First-principles data

With r2SCAN+D3(BJ), we obtain for C6H10N2O4 [Ibam] (P = 2 GPa) a reciprocal of the direction-averaged inverse hole effective mass of 3.843 m_0.
Calculations on ordered Hg0.4Cd0.6Te [R3m] with r²SCAN yield a cell parameter a of 4.648 Å, a c of 56.79 Å, a density of 6.452 g/cm3 and an average nearest-neighbor distance of 2.843 Å.
Calculations on Ca2Pt2Al [Immm] (+1.5% uniaxial deformation along [001]) with MN15-L yield a mean density of states in a window of roughly ±0.2 eV centred on EF of 0.416 states/eV per atom.
With PBEsol, we obtain for Ba2CaAu [Pmmn] (-1.6% biaxial strain in the (100) plane) a mean density of states in a window of roughly ±0.2 eV centred on EF of 1.069 states/eV per atom, a strain energy of 2.066 meV/atom and a mean in-plane normal stress in the tension-positive convention of -0.468 GPa.
With r²SCAN, we obtain for SrCa2Te3 [C2/m] (Immm order) a volume of 34.4 A^3/atom.
Calculations on IrMn7 [Fm-3m] (-0.5% uniaxial deformation along [001]) with PBEsol (remark: doubtful) yield a DOS spin polarization near EF of 6.56 %.
Calculations on C6H7NS3 [P21/m] with rVV10 (remark: doubtful) yield a reciprocal of the direction-averaged inverse hole effective mass of 1.527 m_0.
Calculations on Co2PtCu4 [Imm2] with SevenNet-l3i5 (machine-learned potential) yield an incompressibility of 195 GPa.
Calculations on ordered NaBr0.5I0.5 [Imma] with PBEsol yield a GH of 10.49 GPa, an aggregate Young's modulus Y (VRH) of 26.65 GPa, a ν_VRH of 0.270, a polycrystalline longitudinal elastic wave velocity vl of 3.053 km/s and a speed of sound (shear waves, polycrystal) of 1.714 km/s.
With GW (G0W0@PBEsol), we obtain for In2AlGa3Se6 [P1] (P1 ordered phase) a calculated E_gap of 1.59 eV.
Calculations on PtPd2Ga [P4/mmm] with LDA yield a calculated E_gap of 0.00 eV.
With GW (G0W0@PBE), we obtain for 10H-ZnS a calculated E_gap of 3.17 eV. As measured, ZnS (phase not stated) has a band gap of 3.54 eV (300 K, direct).